Calculated properties

Nb$_4$Mo$_3$Ir (space group Pmmm) by DFT (r2SCAN) -> occupation n_4d per Nb atom 4.1, occupied Nb 4d band center relative to the Fermi level -2.56 eV, occupation n_4d per Mo atom 5.3, occupied Mo 4d band center relative to the Fermi level -2.20 eV, occupation n_5d per Ir atom 7.8, occupied Ir 5d band center relative to the Fermi level -3.76 eV
LaCuPb (space group P6$_3$/mmc) by DFT (r2SCAN) -> occupation n_6s per Pb atom 1.5, occupied Pb 6s band center relative to the Fermi level -9.01 eV, occupation n_6p per Pb atom 3.2, occupied Pb 6p band center relative to the Fermi level -2.09 eV
Dy2Ti3Si4 (space group P41212) by DFT (r2SCAN) -> occupation n_5d per Dy atom 2.4, occupied Dy 5d band center relative to the Fermi level -2.44 eV, occupation n_3d per Ti atom 2.9, occupied Ti 3d band center relative to the Fermi level -1.47 eV, occupation n_3p per Si atom 3.1, occupied Si 3p band center relative to the Fermi level -2.73 eV
PdAuTe$_4$ (space group P2/m) by r2SCAN+rVV10 -> occupation n_5p per Te atom 4.1, occupied Te 5p band center relative to the Fermi level -3.52 eV
Na2NpSnS4 (space group P2/m) by DFT (r2SCAN) -> occupation n_3p per S atom 4.7, VBM-referenced center of mass of the occupied S 3p partial DOS -2.91 eV
MgIn$_4$Bi (space group Cmcm) by DFT (r2SCAN) -> occupation n_6p per Bi atom 3.1, occupied Bi 6p band center relative to the Fermi level -2.87 eV
HoNiB$_4$ (space group I4/mmm) by DFT (r2SCAN) -> occupation n_5d per Ho atom 1.9, occupied Ho 5d band center relative to the Fermi level -4.15 eV, occupation n_3d per Ni atom 8.7, occupied Ni 3d band center relative to the Fermi level -2.81 eV, occupation n_2p per B atom 2.6, occupied B 2p band center relative to the Fermi level -5.01 eV
TlTa$_3$O$_6$(SeO$_3$)$_2$ (space group P-3m1) by DFT (r2SCAN) -> occupation n_6s per Tl atom 2.0, VBM-referenced center of mass of the occupied Tl 6s partial DOS -2.19 eV, occupation n_6p per Tl atom 0.4, VBM-referenced center of mass of the occupied Tl 6p partial DOS -2.00 eV, occupation n_5d per Ta atom 2.3, VBM-referenced center of mass of the occupied Ta 5d partial DOS -3.77 eV
C$_{16}$H$_{12}$N$_2$S$_4$ (space group P-1) by r2SCAN+rVV10 -> occupation n_2p per C atom 2.8, VBM-referenced center of mass of the occupied C 2p partial DOS -5.46 eV, occupation n_1s per H atom 0.7, VBM-referenced center of mass of the occupied H 1s partial DOS -6.25 eV, occupation n_2p per N atom 3.4, VBM-referenced center of mass of the occupied N 2p partial DOS -5.37 eV
Mg$_3$ZrNi$_8$ (space group R3m) by DFT (r2SCAN) -> occupation n_4d per Zr atom 3.4, occupied Zr 4d band center relative to the Fermi level -2.65 eV, occupation n_3d per Ni atom 8.9, occupied Ni 3d band center relative to the Fermi level -1.96 eV
CaGdGa$_3$O$_7$ (space group Cmm2) by DFT (r2SCAN) -> occupation n_5d per Gd atom 1.1, VBM-referenced center of mass of the occupied Gd 5d partial DOS -2.19 eV, occupation n_4f per Gd atom 7.1, VBM-referenced center of mass of the occupied Gd 4f partial DOS -2.47 eV, occupation n_4s per Ga atom 0.5, VBM-referenced center of mass of the occupied Ga 4s partial DOS -4.97 eV
CsAuSiH6 (space group P1) by DFT (r2SCAN) -> occupation n_5p per Cs atom 6.0, VBM-referenced center of mass of the occupied Cs 5p partial DOS -7.17 eV, occupation n_5d per Au atom 9.7, VBM-referenced center of mass of the occupied Au 5d partial DOS -1.14 eV, occupation n_3p per Si atom 2.4, VBM-referenced center of mass of the occupied Si 3p partial DOS -3.16 eV
Li$_4$CuCo$_5$O$_{12}$ (space group C2) by r2SCAN+U -> occupation n_3d per Cu atom 8.9, VBM-referenced center of mass of the occupied Cu 3d partial DOS -4.63 eV, occupation n_3d per Co atom 7.1, VBM-referenced center of mass of the occupied Co 3d partial DOS -2.63 eV, occupation n_2p per O atom 5.0, VBM-referenced center of mass of the occupied O 2p partial DOS -3.15 eV
PrP$_2$ (space group P2$_1$/c) by DFT (r2SCAN) -> occupation n_5d per Pr atom 2.1, occupied Pr 5d band center relative to the Fermi level -3.06 eV, occupation n_3p per P atom 3.6, occupied P 3p band center relative to the Fermi level -3.19 eV
PdAu$_8$Al$_6$ (space group R-3) by DFT (r2SCAN) -> occupation n_4d per Pd atom 9.4, occupied Pd 4d band center relative to the Fermi level -3.53 eV, occupation n_5d per Au atom 9.6, occupied Au 5d band center relative to the Fermi level -5.39 eV, occupation n_3p per Al atom 2.4, occupied Al 3p band center relative to the Fermi level -4.42 eV
PbMnO$_3$ (space group P2/c) by r2SCAN+U+rVV10 -> occupation n_2p per O atom 4.9, occupied O 2p band center relative to the Fermi level -4.33 eV